First-principles data

crystal  space group  method  average nearest-neighbor distance around Mo (CN = 6) [angstrom]
HfMo3Zr2C2N4  Amm2  r2SCAN  2.237